First-principles data

solid Cu(C10H12NO)2 (C10H12NO has SMILES CC(C)N=c1cccccc1[O-]), molecular crystal, space group P41212, 4 formula units per primitive cell / rev-vdW-DF2 (remark: this method missed its lab check on differences between like compounds; this functional's sublimation energies depend on the pseudopotentials) / electronic energy change on sublimation (no vibrational terms) 152.2 kJ/mol / Δ_subH at 298 K 148.0 kJ/mol / cohesive energy of the crystal relative to unrelaxed molecules 158.8 kJ/mol / ΔE_relax (isolated molecule, crystal geometry → optimized geometry) -6.6 kJ/mol
solid Fe(C12H13)(C5H5) (C12H13 has SMILES C1=CC(CCc2ccc[cH-]2)=CC1), molecular crystal, space group P21/c, 4 formula units per primitive cell, an ordered model of a disordered crystal / PBE0-D4//rev-vdW-DF2 (remark: the same calculation in rev-vdW-DF2 missed its lab check on differences between like compounds) / electronic energy change on sublimation (no vibrational terms) 110.9 kJ/mol / ΔH_sub(298 K) estimated as ΔE_static − 2RT 106.0 kJ/mol / D4 dispersion contribution to the static sublimation energy 122.4 kJ/mol
solid Fe(C7H3N2)(C5H5) (C7H3N2 has SMILES N#CC1=CC=CC1=C=[N-]), molecular crystal, space group P21/m, 2 formula units per primitive cell / r2SCAN+rVV10//rev-vdW-DF2 (remark: the same calculation in rev-vdW-DF2 missed its lab check on differences between like compounds) / electronic energy change on sublimation (no vibrational terms) 126.7 kJ/mol / Δ_subH at 298 K 121.0 kJ/mol
sublimation 1/3 Ag3(C5ClF6N2)3(s) → AgC5ClF6N2(g) (C5ClF6N2 has SMILES FC(F)(F)c1n[n-]c(C(F)(F)F)c1Cl), molecular crystal, space group Pbca, 8 formula units per primitive cell, an ordered model of a disordered crystal / r2SCAN+rVV10//rev-vdW-DF2 (remark: the same calculation in rev-vdW-DF2 missed its lab check on differences between like compounds) / electronic energy change on sublimation (no vibrational terms) 280.9 kJ/mol / ΔH_sub(298 K) estimated as ΔE_static − 2RT 276.0 kJ/mol
solid V(S2CNEt2)2O, molecular crystal, space group P21/c, 4 formula units per primitive cell / rev-vdW-DF2 (remark: this method missed its lab check on differences between like compounds; this functional's sublimation energies depend on the pseudopotentials) / electronic energy change on sublimation (no vibrational terms) 174.0 kJ/mol / ΔH_sub(298 K) estimated as ΔE_static − 2RT 169.0 kJ/mol / cohesive energy of the crystal relative to unrelaxed molecules 183.7 kJ/mol / ΔE_relax (isolated molecule, crystal geometry → optimized geometry) -9.8 kJ/mol
solid Ti(C9H15N2)(C5H5)Cl2 (C9H15N2 has SMILES CC(C)c1cc(C(C)C)[n-]n1), molecular crystal, space group P21/c, 12 formula units per primitive cell / r2SCAN-D4//rev-vdW-DF2 (remark: the same calculation in rev-vdW-DF2 missed its lab check on differences between like compounds) / electronic energy change on sublimation (no vibrational terms) 114.4 kJ/mol / ΔH_sub(298 K) estimated as ΔE_static − 2RT 109.5 kJ/mol / D4 dispersion contribution to the static sublimation energy 67.8 kJ/mol
solid Lu(C8H17N2)3 (C8H17N2 has SMILES CC[N-]C(C)=NC(C)(C)C), molecular crystal, space group P21/c, 4 formula units per primitive cell, hypothetical packing copied from the Gd analogue / r2SCAN+rVV10//rev-vdW-DF2 (remark: the same calculation in rev-vdW-DF2 missed its lab check on differences between like compounds) / electronic energy change on sublimation (no vibrational terms) 158.0 kJ/mol / ΔH_sub(298 K) estimated as ΔE_static − 2RT 153.1 kJ/mol
solid CB4F6O (SMILES [O+]#C[B-](B(F)F)(B(F)F)B(F)F), molecular crystal, space group P21/c, 8 formula units per primitive cell / rev-vdW-DF2 (remark: this method missed its lab check on differences between like compounds; this functional's sublimation energies depend on the pseudopotentials) / electronic energy change on sublimation (no vibrational terms) 70.5 kJ/mol / Δ_subH at 298 K 66.0 kJ/mol / cohesive energy of the crystal relative to unrelaxed molecules 72.8 kJ/mol / ΔE_relax (isolated molecule, crystal geometry → optimized geometry) -2.2 kJ/mol
solid Co(C15H23Si2)(cod) (C15H23Si2 has SMILES C[Si](C)(C)c1cc([Si](C)(C)C)[c-]2ccccc12), molecular crystal, space group P21/c, 4 formula units per primitive cell / r2SCAN-D4//rev-vdW-DF2 (remark: the same calculation in rev-vdW-DF2 missed its lab check on differences between like compounds) / electronic energy change on sublimation (no vibrational terms) 121.6 kJ/mol / ΔH_sub(298 K) estimated as ΔE_static − 2RT 116.6 kJ/mol / D4 dispersion contribution to the static sublimation energy 91.1 kJ/mol
solid Ir(C8H13O3)3 (C8H13O3 has SMILES CC([O-])=CC(=O)OC(C)(C)C), molecular crystal, space group P21/c, 4 formula units per primitive cell, hypothetical packing copied from the Fe analogue / r2SCAN-D4//rev-vdW-DF2 (remark: the same calculation in rev-vdW-DF2 missed its lab check on differences between like compounds) / electronic energy change on sublimation (no vibrational terms) 142.0 kJ/mol / ΔH_sub(298 K) estimated as ΔE_static − 2RT 137.1 kJ/mol / D4 dispersion contribution to the static sublimation energy 106.2 kJ/mol
solid Fe(C17H23)2 (C17H23 has SMILES Cc1ccc(C)[c-]2c(C(C)C)cc(C(C)C)c12), molecular crystal, space group P-1, 4 formula units per primitive cell / r2SCAN+rVV10//rev-vdW-DF2 (remark: the same calculation in rev-vdW-DF2 missed its lab check on differences between like compounds) / electronic energy change on sublimation (no vibrational terms) 158.2 kJ/mol / ΔH_sub(298 K) estimated as ΔE_static − 2RT 153.2 kJ/mol
sublimation 1/2 Zr2(C12H22N2Si2)2(NMe2)4(s) → ZrC16H34N4Si2(g), molecular crystal, space group C2/c, 2 formula units per primitive cell / r2SCAN+rVV10//rev-vdW-DF2 (remark: the same calculation in rev-vdW-DF2 missed its lab check on differences between like compounds) / electronic energy change on sublimation (no vibrational terms) 182.0 kJ/mol / ΔH_sub(298 K) estimated as ΔE_static − 2RT 177.0 kJ/mol
solid Co(tmeda)(C4H14NSi2)2 (C4H14NSi2 has SMILES C[SiH](C)[N-][SiH](C)C), molecular crystal, space group P21/c, 4 formula units per primitive cell / r2SCAN+rVV10//rev-vdW-DF2 (remark: the same calculation in rev-vdW-DF2 missed its lab check on differences between like compounds) / electronic energy change on sublimation (no vibrational terms) 141.1 kJ/mol / ΔH_sub(298 K) estimated as ΔE_static − 2RT 136.1 kJ/mol